Simulation summary

We ran PBEsol on Co4W2Nb5Ti (space group No. 139) and found that its volume is 14.6 Å^3/atom.
When Al2Ga3P2As3 (space group Cm) is calculated with PET-OMAD-S+D3(BJ) (machine-learned potential), the volume is 21.1 Å^3/atom.
When Ga2AlLi3O6 (space group No. 8) is calculated with r2SCAN, the volume is 10.5 Å^3/atom.
When HgSnS2 (space group No. 164) is calculated with r2SCAN, the volume is 26.7 Å^3/atom.
We ran r2SCAN on AuLuBaTe3 (space group No. 63) and found that its volume is 31.7 Å^3/atom.
When Ag6CuPd (space group No. 69) is calculated with PET-OMAD-S (machine-learned potential), the volume is 15.7 Å^3/atom.
We ran PBEsol on Os3CoV4 (space group No. 229) and found that its volume is 13.0 Å^3/atom.
When Cr3Ti2TaP3 (space group No. 38) is calculated with PBEsol, the volume is 12.6 Å^3/atom.
When Al2RhMo5 (space group No. 115) is calculated with r2SCAN, the volume is 15.0 Å^3/atom.
When TaZrHfSe6 (space group No. 8) is calculated with HSE06+D3(BJ), the volume is 22.3 Å^3/atom.
We ran r2SCAN on Pt12Cr3V (space group No. 229) and found that its volume is 14.8 Å^3/atom.
We ran MACE-MPA-0 (machine-learned potential) on NaLi3S4 (space group C222) and found that its volume is 23.0 Å^3/atom.